Simulation summary

## SrRh2GeP (space group I4mm)
DFT (r2SCAN) results
average partial charge on strontium by Bader partitioning: 1.43 e
average partial charge on rhodium by Bader partitioning: -0.40 e
average partial charge on germanium by Bader partitioning: -0.17 e
average partial charge on phosphorus by Bader partitioning: -0.47 e

## B3GaNi10 (space group Fm-3m, No. 225)
DFT (r2SCAN) results
average partial charge on nickel by Bader partitioning: 0.04 e
average partial charge on gallium by Bader partitioning: 0.53 e
average partial charge on boron by Bader partitioning: -0.31 e

## AgSc2 (space group Pnma, No. 62)
DFT (r2SCAN) results
average partial charge on scandium by Bader partitioning: 1.36 e
average partial charge on silver by Bader partitioning: -2.71 e

## Al2Ca5 (space group Ibam, No. 72)
DFT (r2SCAN) results
average partial charge on calcium by Bader partitioning: 1.20 e
average partial charge on aluminum by Bader partitioning: -3.01 e

## AgPt5Sc6 (space group Immm, No. 71)
DFT (r2SCAN) results
average partial charge on scandium by Bader partitioning: 1.66 e
average partial charge on platinum by Bader partitioning: -1.81 e
average partial charge on silver by Bader partitioning: -0.93 e

## HLiNd2O3 (space group Immm, No. 71)
DFT (r2SCAN) results
average partial charge on lithium by Bader partitioning: 0.87 e
average partial charge on neodymium by Bader partitioning: 2.10 e
average partial charge on oxygen by Bader partitioning: -1.46 e
average partial charge on hydrogen by Bader partitioning: -0.69 e

## CuMg (space group Pm-3m, No. 221)
DFT (r2SCAN) results
average partial charge on magnesium by Bader partitioning: 1.55 e
average partial charge on copper by Bader partitioning: -1.55 e

## LaPdPtGa2 (space group P4/nmm)
DFT (r2SCAN) results
average partial charge on lanthanum by Bader partitioning: 1.65 e
average partial charge on palladium by Bader partitioning: -0.79 e
average partial charge on platinum by Bader partitioning: -1.53 e
average partial charge on gallium by Bader partitioning: 0.33 e

## AgK3Se4 (space group Immm, No. 71)
r2SCAN+rVV10 results
average partial charge on potassium by Bader partitioning: 0.81 e
average partial charge on silver by Bader partitioning: 0.27 e
average partial charge on selenium by Bader partitioning: -0.67 e

## Hf2Zr4Al3N3 (space group C2/c)
DFT (r2SCAN) results
average partial charge on hafnium by Bader partitioning: 1.45 e
average partial charge on zirconium by Bader partitioning: 1.45 e
average partial charge on aluminum by Bader partitioning: -0.94 e
average partial charge on nitrogen by Bader partitioning: -1.95 e

## Ag2Ni2RhO6 (space group C2/m)
r2SCAN+U results
average partial charge on silver by Bader partitioning: 0.64 e
average partial charge on nickel by Bader partitioning: 1.43 e
average partial charge on rhodium by Bader partitioning: 1.60 e
average partial charge on oxygen by Bader partitioning: -0.96 e

## Ru3Y3Zn8 (space group Immm, No. 71)
DFT (r2SCAN) results
average partial charge on yttrium by Bader partitioning: 1.66 e
average partial charge on ruthenium by Bader partitioning: -0.65 e
average partial charge on zinc by Bader partitioning: -0.38 e

## GeNi3Y3 (space group C2/m, No. 12)
DFT (r2SCAN) results
average partial charge on yttrium by Bader partitioning: 1.55 e
average partial charge on nickel by Bader partitioning: -1.24 e
average partial charge on germanium by Bader partitioning: -0.92 e

## KLaMnO6W (space group P21, No. 4)
r2SCAN+U results
average partial charge on potassium by Bader partitioning: 0.84 e
average partial charge on lanthanum by Bader partitioning: 2.19 e
average partial charge on manganese by Bader partitioning: 1.58 e
average partial charge on tungsten by Bader partitioning: 3.16 e
average partial charge on oxygen by Bader partitioning: -1.30 e

## BNa3O8P2 (space group C2/c, No. 15)
DFT (r2SCAN) results
average partial charge on sodium by Bader partitioning: 0.90 e
average partial charge on boron by Bader partitioning: 2.45 e
average partial charge on phosphorus by Bader partitioning: 3.87 e
average partial charge on oxygen by Bader partitioning: -1.61 e

## IrMgPdY (space group F-43m, No. 216)
DFT (r2SCAN) results
average partial charge on yttrium by Bader partitioning: 1.68 e
average partial charge on magnesium by Bader partitioning: 1.58 e
average partial charge on iridium by Bader partitioning: -2.07 e
average partial charge on palladium by Bader partitioning: -1.18 e